DFT results

CaF2 in P42/mnm by HSE06 -> theoretical lowest direct band-gap energy E_dir 8.920 eV, hole effective mass (harmonic mean over directions) 4.562 m_0; vs measured: CaF2 (fluorite, Fm-3m): smallest direct gap 11.7 eV (single crystal, Γ15-Γ1 interband transition, above exciton peak, reflection spectra)
AgBiSr in #187 by r²SCAN -> Debye temperature from elastic constants 177.3 K
Ca3YNP2 in Immm, -0.75% uniaxial strain along [001] by r²SCAN -> hole effective mass (harmonic mean over directions) 0.305 m_0, E(ε) − E(0) 0.580 meV per atom, uniaxial stress σ (positive in tension) -1.047 GPa
Ba3O7Sn2 in #65 by MACE-MPA-0 (machine-learned potential) -> lowest optical phonon frequency at Γ (imaginary shown as negative) 31.58 1/cm
α-N in #205, external pressure of 4 GPa by HSE06+D3 -> volume 15.2 Å³ per atom
ZrTiPd2 in P4/mmm, -1.5% biaxial strain in the (001) plane, other dimensions held by HSE03 -> theoretical energy gap 0.00 eV
AlO4W in #65, +1.5% equibiaxial strain in (001) by HSE06 -> density of states within about 0.2 eV of the Fermi energy 0.056 states/eV per atom, E(ε) − E(0) 7.256 meV per atom, average of the two in-plane principal stresses (tension taken as positive) 7.763 GPa
SnReS4 in C2/m, at 2 GPa by optB86b-vdW -> net magnetic moment μ 0.00 Bohr magnetons per atom